Simulation summary

Al₂Ta₃Si₄ (Fddd, orthorhombic), (131) surface by DFT (r2SCAN) → surface energy 1.91 J/m²